DFT results

When a Zr atom (bonded to 6 O at 1.96 to 2.43 Å; 2.6 Å from the defect's centre; 1.5 Å into the orthorhombic Hf0.5Zr0.5O2 from the interface) at an O vacancy with added 2 H (charge +4; 0.4 Å into the amorphous SiO2 from the interface) in a stack of orthorhombic Hf0.5Zr0.5O2(100) slab supported on non-crystalline SiO2 is calculated with r2SCAN ΔSCF on HSE06 geometries (remark: atoms' shifts narrowly missed their lab check; one small model of the interface; the alloy is an ordered stand-in; the passivant doesn't stay bonded at the defect; a final state kept from drawing electrons into an empty level), the Zr 3d CLS vs. the same atom with the defect absent is 1.28 eV. We ran PBEsol ΔSCF on HSE06 geometries on a Zr atom (bonded to 6 O at 2.02 to 2.27 Å; 4.2 Å from the defect's centre; 4.9 Å into the amorphous ZrO2 from the interface) at interstitial H (charge +1; 2.4 Å into the amorphous ZrO2 from the interface) in a stack of a-ZrO2 on a-Al2O3 (remark: atoms' shifts narrowly missed their lab check; one small model of the interface) and found that its Zr 3d binding energy shift relative to the average inside the defect-free amorphous ZrO2 is 0.12 eV, its initial-state contribution to the Zr 3d core-level shift relative to the mean line position inside defect-free amorphous ZrO2 is 0.08 eV and its final-state relaxation component of the zirconium 3d photoemission shift from the average line inside the amorphous ZrO2 before the defect is introduced is 0.04 eV. We ran HSE06 ΔSCF on a Zr atom (bonded to 6 O at 2.01 to 2.34 Å; 2.2 Å from the defect's centre; 3.1 Å into the amorphous Hf0.5Zr0.5O2 from the SiO2/Hf0.5Zr0.5O2 interface nearest the channel's lower face) at an O vacancy (charge 0; 0.9 Å into the amorphous Hf0.5Zr0.5O2 from the SiO2/Hf0.5Zr0.5O2 interface nearest the channel's lower face) in a stack of Hf0.5Zr0.5O2/SiO2/Si(001) (remark: atoms' shifts narrowly missed their lab check; one small model of the interface; without the defect, a final state kept from drawing electrons into an empty level; a final state kept from drawing electrons into an empty level) and found that its Zr 3d CLS vs. the same atom with the defect absent is -0.36 eV.